Simulation summary

formula	space group	case	method	remark	result
Y<sub>3</sub>Cu<sub>4</sub>Zn<sub>2</sub>	#12	-	r²SCAN	-	shortest interatomic contact 2.486 Å
AgCuS<sub>6</sub>	#2	neutral antisite Ag on the Cu sublattice (AgCu), supercell size: 32 atoms	optPBE-vdW	-	DOS within ~0.4 eV of E<sub>F</sub> 0.297 states/eV per atom
CoRh<sub>2</sub>S<sub>4</sub>	#227	As on the S site (AsS), 12.5% As-doped	optPBE-vdW	-	DOS within ~0.4 eV of E<sub>F</sub> 0.561 states/eV per atom
LuIn<sub>5</sub>C<sub>3</sub>At<sub>6</sub>	#157	-	r²SCAN+D3(BJ)	-	density ρ 8.562 g cm⁻³; average nearest-neighbor distance 2.696 Å; a-axis lattice constant 6.630 Å; length of lattice vector c 10.42 Å; mean nearest-neighbour (NN) distance of lutetium for a coordination number of 3 2.476 Å; mean nearest-neighbour (NN) distance of indium for a coordination number of 3 2.505 Å
Ba<sub>2</sub>TiSnO<sub>6</sub>	#225	P on the O site (PO), on 1 of 24 sublattice sites	PBEsol	-	theoretical widest band gap in the vicinity of the Fermi level 1.389 eV
La<sub>4</sub>SnAsS<sub>2</sub>	#10	neutral H at an interstitial site (H<sub>i</sub>), supercell size: 32 atoms	HISS	-	DOS within ~0.4 eV of E<sub>F</sub> 0.224 states/eV per atom
Ga<sub>5</sub>N<sub>2</sub>P<sub>2</sub>Sb	#160	-	r²SCAN	-	a-axis lattice constant 3.671 Å; length of lattice vector c 46.35 Å; density ρ 5.160 g cm⁻³; average nearest-neighbor distance 2.154 Å; shortest interatomic contact 1.914 Å
Co<sub>5</sub>Al<sub>5</sub>Ga	#44	-	PBEsol	-	formation enthalpy -0.53 eV/atom
Cd2Hg3Zn2Te7	P1	Au substituting for Hg (site 3 of 3), 1 in 6	PET-OMAD-S+D3(BJ) (machine-learned potential)	-	substitutional energy 0.73 eV
TiTa<sub>2</sub>Ge<sub>6</sub>	#21	-	PBEsol	-	bulk modulus 155 GPa
ZnAl<sub>3</sub>	#12	-	r²SCAN	-	softest optical mode frequency at q = 0 (negative if unstable) 89.67 1/cm
MnB4	Pnnm	(010) surface, 16.0 Å film	PBEsol	doubtful	spin polarization ratio near the Fermi energy 3.39 %